Zn$_{2}$GaMo$_{3}$O$_{8}$ [P4$_{3}$2$_{1}$2] by r2SCAN+U => largest atomic moment 1.73 μB, magnetisation 0.00 T